Calculated properties

crystal	case	theory	remark	change in apparent activation energy relative to the clean surface, both measured from the gas phase [eV]
reaction Ru(PhEt)(chd)* → Ru(PhEt)* + chd* on Ru(0001) precovered with 10.1 H per nm²	1.59 nm² cell, PhEt: ethylbenzene, chd: 1,3-cyclohexadiene	RPBE//rev-vdW-DF2	the search may have missed a lower arrangement of the layer; the clean surface's value is doubtful; only an estimate, as no saddle converged; it binds differently on the clean surface	1.72
MoCl2* → MoCl* + Cl* on Mo(110) precovered with 7.1 N/nm²	supercell area of 1.12 nm²	optB88-vdW//rev-vdW-DF2	the same calculation in rev-vdW-DF2 missed its lab check on clean surfaces' barriers; the saddle has no imaginary mode on a rigid slab; the layer rearranges into a higher form than its reference, and a lower one may exist	0.32